Computed values

crystal, method, remark, dissociation energy at 0 K [eV]
gas-phase dissociation SnMe2(CF3)⁻ → SnMe2 + CF3⁻, ωB97M-V//ωB97X-D3(BJ), not checked against measurements, 2.29